Formula  Symmetry  System  Functional  Lattice thermal conductivity in its best direction at 300 K by the Boltzmann equation in r2SCAN [W/(m K)]  Mean lattice thermal conductivity with one isotope of each element at 300 K by the Boltzmann equation in r2SCAN [W/(m K)]  Share of the heat-carrying phonons' scattering that is by four-phonon collisions at 300 K by the Boltzmann equation in r2SCAN [%]  Free path beyond which half of the heat is carried at 300 K by the Boltzmann equation in r2SCAN [nm]  Lattice thermal conductivity along a at 300 K by the Boltzmann equation in r2SCAN [W/(m K)]  Lattice thermal conductivity along b at 300 K by the Boltzmann equation in r2SCAN [W/(m K)]
GaAl(BO3)2  R-3  temperature: 300  r²SCAN  21.37  21.18  2.8  53.9  21.37  21.37
ordered Ta0.5Nb1.5O3  R-3, #148  temperature: 300, grain: 50  r²SCAN  15.16  14.86  1.5  147.7  14.69  14.69